DFT results

Crystal; Space group; Case; observed; Method; Electron affinity χ [eV]
Ag2HfCl6; P-31m; sheet, 4 layers; -; rVV10; 4.5
GdCsTe4(100) surface; P4/nbm; film thickness 10.2 Å; -; r2SCAN; 3.6
brookite TiO2; Pbca; (010) surface, 4.6 Å film; TiO2 (rutile, P42/mnm): electron affinity 4 eV; PBEsol; 4.7
NaTaOCl4; -; sheet; -; PBEsol; 5.0
NiMn2O8; P-3; two-dimensional crystal, N = 2 layers; -; HISS; 7.1
Mg2CaAsSb(11-20) surface; P3m1; film thickness 9.0 Å; -; r2SCAN; 2.9
MgZn3SSe3; P3m1; (11-20) surface, 7.9 Å film; -; PBEsol; 3.6
wurtzite MgS(11-20) surface; -; film thickness 10.1 Å; -; HSEsol; 2.7